Computed values

Within MVS, BaCuF4 (space group P4/mbm) is found to have a maximum spin magnetic moment on a single atom of 0.753 μ_B. Within r2SCAN+rVV10, RuAlCl6 (space group R-3m) (remark: not the ground state) is found to have a maximum spin magnetic moment on a single atom of 0.756 μ_B. Within BEEF-vdW, MnFeSi8 (space group Cmmm) (remark: doubtful) is found to have a maximum spin magnetic moment on a single atom of 0.525 μ_B. CoCu2I4 (space group I-42m, #121) was studied in LDA, where its maximum spin magnetic moment on a single atom equals 2.151 μ_B. Within HSE06+D3(BJ), VSnS2Se2 (space group P-3m1) (+2% biaxial strain in the (0001) plane) is found to have a maximum spin magnetic moment on a single atom of 1.319 μ_B, a strain energy per atom of 7.659 meV per atom and a mean in-plane normal stress in the tension-positive convention of 2.873 GPa. FeCsF6 (space group R-3m, #166) was studied in WC, where its maximum spin magnetic moment on a single atom equals 2.348 μ_B. SnTiCu2O6 (space group Pmm2, #25) was studied in r2SCAN+D3(BJ) (remark: not the ground state), where its maximum spin magnetic moment on a single atom equals 0.688 μ_B. InCdMoF6 (space group P312, #149) was studied in vdW-DF-cx, where its maximum spin magnetic moment on a single atom equals 2.406 μ_B. Within WC, InMnAgTe3 (space group P1, #1) (+3% biaxial strain in the (100) plane) is found to have a maximum spin magnetic moment on a single atom of 4.204 μ_B. Within WC, HgMnMg2Te4 (space group P3m1, #156) (on the lattice of Mg2CdHgTe4) is found to have a maximum spin magnetic moment on a single atom of 4.702 μ_B. MgNiRuZr (space group F-43m, #216) (on the lattice of ZrRuNiIn) was studied in BEEF-vdW (remark: doubtful), where its maximum spin magnetic moment on a single atom equals 0.000 μ_B. Cs2RuBr6 (space group Fm-3m) was studied in LDA, where its maximum spin magnetic moment on a single atom equals 1.360 μ_B.